Calculated properties

* tetragonal MoRh<sub>2</sub>W [P4/mmm, no. 123]: r²SCAN (remark: without LO-TO splitting) highest zone-center phonon 221 cm⁻¹